First-principles data

| formula | symmetry | case | functional | remark | result |
|---|---|---|---|---|---|
| aurous chloride | I41/amd, #141 | ε_biax = +1.5% in the (001) plane | r2SCAN meta-GGA | - | energy relative to the unstrained cell 0.632 meV/atom; mean in-plane stress, positive in tension 0.348 GPa |
| ZnLaScCd | F-43m | - | PET-OMat-S (machine-learned potential) | - | formation energy -0.3 eV per atom |
| Ca-Pd-Ni-Zn compound Ca2PdNiZn | Imm2, #44 | ε_biax = -1.5% in the (001) plane | GGA-PBEsol | - | lowest optical phonon at the zone centre (negative if imaginary) 105.1 cm⁻¹ |
| lanthanum scandium oxide | P21/m, #11 | - | GGA-PBEsol | without LO-TO splitting | highest zone-center phonon 601 cm⁻¹ |